Calculated properties

- Hf3TiFe8 in R3m, -1.5% biaxial strain in the (10-10) plane: PBEsol (remark: doubtful) average volume per atom 13 Å^3/atom